We ran r²SCAN+rVV10 on a random alloy of Hg0.886Mg0.114Te (space group F-43m) and found that its formation energy from the elements is -0.26 eV atom⁻¹.
We ran r²SCAN on a (001)-oriented surface of La5N9Si3 (space group #64) (terminated by a half-occupied layer of La2N4 over Si) and found that its half the trace of the surface stress tensor (tensile positive) is 1.1 N/m.
When an arsenic vacancy next to substitutional silicon on the gallium site in zinc-blende gallium(III) arsenide (space group #216) is calculated with r²SCAN (remark: Si_Ga–v_As can rearrange into a lower defect), the transition level ε(+2/0) measured from the VBM is 0.31 eV.
When a selenium vacancy in ordered Hg0.25Cd0.75Se (space group #31) (site 2a at 0 0.83 0.13, in the growth that favours it most) is calculated with r²SCAN+rVV10 with HSE06 band edges (remark: further charges may be stable), the energy of defect formation with the Fermi level at the gap centre is 1.55 eV.
When an interstitial lithium atom next to substitutional nitrogen on the oxygen site in alpha-quartz silicon dioxide (space group #154) is calculated with HSE06 (remark: the host may rearrange around N_O–Li_i(-2); some electrons of N_O–Li_i(-2) may be the host's own), the metastable transition level ε(-1/-2) measured from the VBM is 7.03 eV and the metastable transition level ε(-1/-2) measured down from the CBM is 0.75 eV.
When a dilute Sn solute in YSi2 (space group P6/mmm) is calculated with r²SCAN (remark: it replaces Si; with a chemical potential of 0.0 eV for the replaced atom), the solution energy E_sol (elemental solute reference) is 1.02 eV.
We ran r²SCAN on a (101)-oriented surface of CaP2Pd2 (space group #139) (terminated by a half-occupied layer of Ca over Pd) and found that its half the trace of the surface stress tensor (tensile positive) is 0.7 N/m.
When a (001)-oriented surface of MoSnTi2 (space group #123) (terminated by Sn over Ti) is calculated with r²SCAN, the work function Φ is 4.51 eV.
When a (10-1)-oriented surface of B2F10HPr (space group #11) (terminated by F (out of 4 F) over F (out of F2B), H, FB (out of F2B), 3 F (out of 4 F) and FB, from the bulk band edges) is calculated with r²SCAN (remark: 4f levels left out), the electron affinity χ is 2.53 eV.
We ran r²SCAN on a (10-11)-oriented surface of CuSb3Ti5 (space group #193) (terminated by a half-occupied layer of Ti2Cu over Sb) and found that its half the trace of the surface stress tensor (tensile positive) is 2.0 N/m.
When a neutral Ir vacancy in CaCu3Ir4O12 (space group Im-3) (Ir-rich) is calculated with r²SCAN, the formation energy is 1.65 eV.
We ran r²SCAN with HSE06 band edges on substitutional silicon on the gallium site in spinel zinc gallium oxide (space group #227) (in the growth that favours it most) and found that its energy of defect formation with the Fermi level at the gap centre is -0.68 eV.
When VO2 (space group Pnma) is calculated with r²SCAN+U, the formation energy from the elements is -2.44 eV atom⁻¹. In the lab, V2O4 (alpha, P21/c) shows a formation enthalpy of -1427.2 kJ/mol, or -2.4653 eV/atom (298 K).
We ran r²SCAN+U+rVV10 on Tl2FeCl2F2 (space group C2/m) and found that its energy above the hull (EAH) is 23 meV per atom, its mass per unit volume is 6.32 g/cm3 and its spin-orbit-corrected formation energy per atom is -1.673 eV atom⁻¹.
When a (001)-oriented surface of thenardite-type cadmium orthosilicate (terminated by 2 O over Cd2Si, from the bulk band edges) is calculated with r²SCAN, the electron affinity χ is 4.91 eV.
We ran r²SCAN with HSE06 band edges on substitutional lithium on the magnesium site in triclinic dimagnesium diborate (site 2i at 0.27 0.63 0.9) (remark: further charges may be stable) and found that its zero-phonon energy for electron capture at a centre of charge 0 is 5.27 eV, its dFC (electron capture, initial charge state 0) is 1.41 eV, its mean phonon energy of the q → q − 1 electron-capture transition with q = 0 is 96 meV, its lower bound on the Huang–Rhys factor S for electron capture in charge state 0 is 14.6, its classical electron capture barrier for charge state 0 is 2.66 eV and its emission peak energy for radiative electron capture in charge state 0 is 3.87 eV.